- carbon in Fd-3m, no. 227, Ge(C)–H(i) pair, charge +1, atom: Ge with 4 C at 1.77 to 1.79 Å, part of the defect: HSE06 ΔSCF on r²SCAN geometries (remark: such values missed their lab check) Ge 2p BE shift referenced to the germanium-on-carbon defect with charge 0 0.95 eV